{"formula": "SC16 GaAs", "sg": "#205", "case": "+0.75% (111) biaxial strain", "xc": "bond-order (force field)", "total energy per atom referenced to zero strain [meV/atom]": -4.922, "mean in-plane stress σ_∥ (positive = tensile) [GPa]": -0.016}
{"formula": "ScInCs₂S₄", "sg": "#164", "xc": "LAK", "volume [Å3/atom]": 27.2}